* Pb$_{4}$CGe$_{3}$ [Amm2]: PET-OMAD-S (machine-learned potential) shear modulus (Hill average) 9.58 GPa, Young's modulus (Hill average) 25.39 GPa, Poisson's ratio (Hill average) 0.325, longitudinal speed of sound in a polycrystal 2.252 km/s, transverse speed of sound in a polycrystal 1.146 km/s, elastic Debye temperature 122.9 K
* Nb2Ti2CN2 [Imm2]: SevenNet-0 (machine-learned potential) shear modulus (Hill average) 112.6 GPa, Young's modulus (Hill average) 291.6 GPa, Poisson's ratio (Hill average) 0.295, longitudinal speed of sound in a polycrystal 7.724 km/s, transverse speed of sound in a polycrystal 4.167 km/s, elastic Debye temperature 608.9 K
* ordered Al$_{0.75}$Ga$_{0.25}$P$_{0.25}$As$_{0.5}$Sb$_{0.25}$ [P1]: GFN1-xTB (tight binding) shear modulus (Hill average) 28.22 GPa, Young's modulus (Hill average) 73.99 GPa, highest zone-centre vibration of the computed cell 395.4 cm⁻¹, energy of mixing from Ga4PAs2Sb and Al4PAs2Sb in the I-4 structure -26.22 meV/atom, Poisson's ratio (Hill average) 0.311, Vickers hardness (empirical estimate) 4.262 GPa
* BiAsTe2S [P2/m]: PET-MAD-S 1.6+D3(BJ) (machine-learned potential) shear modulus (Hill average) 16.90 GPa, Young's modulus (Hill average) 42.30 GPa, Poisson's ratio (Hill average) 0.251